First-principles data

[MACE-MPA-0 (machine-learned potential)] tetragonal Na₂LaNdO₄ [I4̄m2, #119], uniaxially strained by +3% along [110]: E_strained − E_unstrained = 6.176 meV atom⁻¹, tension-positive uniaxial stress = 4.087 GPa
[GGA-PBE] rock-salt AgCl [Fm-3m], +3% biaxial strain in the (110) plane, other dimensions held: E_strained − E_unstrained = 9.414 meV atom⁻¹, ⟨σ∥⟩ (tension positive) = 2.261 GPa
[GFN1-xTB (tight binding)] SnSi2 [P3m1], -1.2% biaxial strain in the (0001) plane: E_strained − E_unstrained = 2.644 meV atom⁻¹, ⟨σ∥⟩ (tension positive) = -1.000 GPa
[MACE-MPA-0 (machine-learned potential)] orthorhombic Ba₄Ti₃O₁₀ [Cmce, #64], uniaxially strained by -1.2% along [010]: E_strained − E_unstrained = 1.183 meV atom⁻¹, tension-positive uniaxial stress = -2.218 GPa
[GGA-PBEsol] monoclinic LaYN₂ [C2/m, #12], [010], [001] shear strain component = +1.5%: E_strained − E_unstrained = 1.053 meV atom⁻¹, τ = 1.379 GPa
[PET-OMat-S (machine-learned potential)] CoPtCu [P3m1], +3% biaxial strain in the (0001) plane: E_strained − E_unstrained = 25.06 meV atom⁻¹, ⟨σ∥⟩ (tension positive) = 9.438 GPa
[GGA-PBEsol] monoclinic Zr₂TiGeO₈ [Cm, #8], ε_biax = -2.4% in the (010) plane: E_strained − E_unstrained = 16.84 meV atom⁻¹, ⟨σ∥⟩ (tension positive) = -8.715 GPa
[PET-MAD-S 1.6 (machine-learned potential)] monoclinic ordered Sc₀.₅In₀.₅N [C2/m, #12], [100], [010] shear strain component = +1.12%: E_strained − E_unstrained = 0.417 meV atom⁻¹, τ = 1.063 GPa
[r²SCAN] tetragonal LaYAl₂O₆ [I4̄2m, #121], uniaxially strained by -3% along [001]: E_strained − E_unstrained = 9.635 meV atom⁻¹, tension-positive uniaxial stress = -10.00 GPa
[GGA-PBE] monoclinic AlTaO₄ [C2/m, #12], [010], [001] shear strain component = +1.5%: E_strained − E_unstrained = 0.603 meV atom⁻¹, τ = 1.058 GPa
[PBEsol+D3(BJ)] hexagonal ordered InSe₀.₅S₀.₅ [P6̄m2, #187], ε_biax = +0.75% in the (0001) plane (remark: doubtful: it includes the strain energy of another functional's geometry): E_strained − E_unstrained = 5.000 meV atom⁻¹
[SevenNet-0 (machine-learned potential)] wurtzite InAs [P6₃mc, #186], ε_biax = +1% in the (0001) plane: E_strained − E_unstrained = 1.251 meV atom⁻¹, ⟨σ∥⟩ (tension positive) = 0.658 GPa
[PET-OMat-S (machine-learned potential)] tetragonal ordered BaZr₀.₅Ti₀.₅O₃ [P4/mmm, #123], ε_biax = +0.75% in the (001) plane: E_strained − E_unstrained = 1.489 meV atom⁻¹, ⟨σ∥⟩ (tension positive) = 2.244 GPa
[PET-OMAD-S (machine-learned potential)] tetragonal La₂Sb [I4/mmm, #139], ε_biax = +0.8% in the (001) plane: E_strained − E_unstrained = 0.932 meV atom⁻¹, ⟨σ∥⟩ (tension positive) = 0.589 GPa
[PET-OMAD-S (machine-learned potential)] Ga5AlP6 [C222], -1.2% biaxial strain in the (001) plane: E_strained − E_unstrained = 2.286 meV atom⁻¹, ⟨σ∥⟩ (tension positive) = -1.509 GPa
[MS2] orthorhombic ordered Sn₀.₁₂₅Si₀.₃₇₅Ge₀.₅ [Amm2, #38], ε_biax = -3% in the (001) plane: E_strained − E_unstrained = 19.84 meV atom⁻¹, ⟨σ∥⟩ (tension positive) = -4.696 GPa
[GGA-PBEsol] WSeTe, sheet, +1.2% biaxial strain in its plane: E_strained − E_unstrained = 3.705 meV atom⁻¹, mean in-plane 2D stress (positive = tensile) = 1.482 N/m
[PET-OMat-S (machine-learned potential)] monoclinic GeSiN₂O [P2₁, #4], ε_biax = +0.75% in the (100) plane: E_strained − E_unstrained = 1.064 meV atom⁻¹, ⟨σ∥⟩ (tension positive) = 1.694 GPa
[rigid-ion Morse (force field)] BaSrTi2O6 [Pmm2], +1% biaxial strain in the (100) plane, other dimensions held (remark: doubtful): E_strained − E_unstrained = 2.679 meV atom⁻¹, ⟨σ∥⟩ (tension positive) = 3.390 GPa
[GGA-PBE] tetragonal HgZn₂Sn₃P₆ [P4̄m2, #115], ε_biax = -3% in the (001) plane: E_strained − E_unstrained = 13.59 meV atom⁻¹, ⟨σ∥⟩ (tension positive) = -3.093 GPa
[PET-MAD-S 1.6 (machine-learned potential)] Pb2SnHgTe4 [P4/mmm], +4.5% biaxial strain in the (110) plane: E_strained − E_unstrained = 32.58 meV atom⁻¹, ⟨σ∥⟩ (tension positive) = 3.135 GPa
[CHGNet 0.3.0 (machine-learned potential)] AgCrSe2 [R3m], +0.5% biaxial strain in the (0001) plane: E_strained − E_unstrained = 0.080 meV atom⁻¹, ⟨σ∥⟩ (tension positive) = 0.108 GPa
[MACE-MPA-0 (machine-learned potential)] Fe3GeS4O [P-6m2], +2.4% biaxial strain in the (0001) plane: E_strained − E_unstrained = 7.584 meV atom⁻¹, ⟨σ∥⟩ (tension positive) = 2.563 GPa
[PBE+D3(BJ)] trigonal ordered Mg₀.₅Zn₀.₅Te [P3m1, #156], ε_biax = -0.8% in the (0001) plane: E_strained − E_unstrained = 1.237 meV atom⁻¹, ⟨σ∥⟩ (tension positive) = -0.658 GPa